DFT results

When the gas-phase dissociation ZnMe2(NMe3) → ZnMe(NMe3) + CH3 is calculated with r²SCAN-D4//ωB97X-D3(BJ) (remark: not checked against measurements), the BDE at 0 K is 2.93 eV.
When the unimolecular gas-phase decomposition of W(CO)(NO) to W(NO) + CO is calculated with B2GP-PLYP-D3(BJ)//ωB97X-D3(BJ) (remark: not checked against measurements; spin-contaminated; a ground state's spin is unsure), the BDE at 0 K is 1.91 eV.
We ran PBE0-D3(BJ)//ωB97X-D3(BJ) on the gas-phase dissociation V(OMe)4 → V(OMe)3 + OCH3 (remark: not checked against measurements) and found that its BDE at 0 K is 3.36 eV.
We ran PBE0-D3(BJ)//ωB97X-D3(BJ) on the gas-phase dissociation AlCl(NCO) → AlCl + NCO (remark: not checked against measurements) and found that its BDE at 0 K is 3.25 eV.
We ran B2GP-PLYP-D3(BJ)//ωB97X-D3(BJ) on the reaction ScBr₃(g) → ScBr₂(g) + Br(g) (remark: not checked against measurements) and found that its BDE at 0 K is 4.60 eV.
We ran B2GP-PLYP-D3(BJ)//ωB97X-D3(BJ) on the gas-phase dissociation InMe2(OH2) → InMe(OH2) + CH3 (remark: not checked against measurements) and found that its BDE at 0 K is 1.05 eV.
We ran ωB97M-V//ωB97X-D3(BJ) on the gas-phase dissociation GeMeI2 → GeI2 + CH3 (remark: not checked against measurements) and found that its BDE at 0 K is 1.42 eV.
We ran CCSD(T)//ωB97X-D3(BJ) on the unimolecular gas-phase decomposition of SnF₂(OH)₂ to SnF₂(OH) + OH (remark: not checked against measurements) and found that its BDE at 0 K is 3.83 eV.
When the reaction CFCl₂Br(g) → CFCl₂(g) + Br(g) is calculated with r²SCAN-D4//ωB97X-D3(BJ) (remark: not checked against measurements), the BDE at 0 K is 2.39 eV.
We ran ωB97M-V//ωB97X-D3(BJ) on the gas-phase dissociation SeMeCl → SeCl + CH3 (remark: not checked against measurements) and found that its BDE at 0 K is 2.59 eV.
We ran B2GP-PLYP-D3(BJ)//ωB97X-D3(BJ) on the unimolecular gas-phase decomposition of MoCl₂(CO)₂ to MoCl₂(CO) + CO (remark: not checked against measurements; a ground state's spin is unsure) and found that its BDE at 0 K is 1.96 eV.
When the gas-phase dissociation TiCl4(NCMe) → TiCl3(NCMe) + Cl (NCMe: acetonitrile) is calculated with ωB97M-V//ωB97X-D3(BJ) (remark: not checked against measurements), the BDE at 0 K is 2.89 eV.
We ran ωB97M-V//ωB97X-D3(BJ) on the gas-phase atomization of VF to V + F (remark: not checked against measurements; a ground state's spin is unsure) and found that its BDE at 0 K is 5.55 eV.
We ran CCSD(T)//ωB97X-D3(BJ) on the reaction GeF₂(NH₂)(g) → GeF(NH₂)(g) + F(g) (remark: not checked against measurements) and found that its BDE at 0 K is 3.12 eV.
When the gas-phase dissociation Al(C5Me5)Me2 → Al(C5Me5)Me + CH3 is calculated with B2GP-PLYP-D3(BJ)//ωB97X-D3(BJ) (remark: not checked against measurements), the BDE at 0 K is 3.22 eV.
We ran ωB97M-V//ωB97X-D3(BJ) on the gas-phase dissociation Mg(SiH3)Cl → Mg(SiH3) + Cl (remark: not checked against measurements) and found that its BDE at 0 K is 4.90 eV.
When the reaction MoClBr₃(g) → MoClBr₂(g) + Br(g) is calculated with B2GP-PLYP-D3(BJ)//ωB97X-D3(BJ) (remark: not checked against measurements), the BDE at 0 K is 3.03 eV.
When the gas-phase dissociation SnMe3(NCO) → SnMe2(NCO) + CH3 is calculated with B2GP-PLYP-D3(BJ)//ωB97X-D3(BJ) (remark: not checked against measurements), the BDE at 0 K is 2.89 eV.
When the gas-phase dissociation C3F3 → CFCCF + F (parent molecule: trifluoropropargyl radical) is calculated with B2GP-PLYP-D3(BJ)//ωB97X-D3(BJ) (remark: not checked against measurements; a ground state's spin is unsure), the BDE at 0 K is 4.57 eV.
We ran ωB97M-V//ωB97X-D3(BJ) on the reaction HCOCl(g) → ClCO(g) + H(g) (remark: not checked against measurements) and found that its BDE at 0 K is 3.87 eV.
We ran ωB97M-V//ωB97X-D3(BJ) on the gas-phase dissociation Hf(NH2)(NMe2) → Hf(NMe2) + NH2 (remark: not checked against measurements) and found that its BDE at 0 K is 4.41 eV.
When the reaction MoOBr(g) → MoBr(g) + O(g) is calculated with ωB97M-V//ωB97X-D3(BJ) (remark: not checked against measurements), the BDE at 0 K is 5.99 eV.
When the gas-phase dissociation Cu(NHMe) → Cu + NHMe is calculated with ωB97M-V//ωB97X-D3(BJ) (remark: not checked against measurements), the BDE at 0 K is 2.15 eV.
When the gas-phase dissociation RuHCl2 → RuHCl + Cl is calculated with PBE0-D3(BJ)//ωB97X-D3(BJ) (remark: not checked against measurements; a ground state's spin is unsure), the BDE at 0 K is 3.88 eV.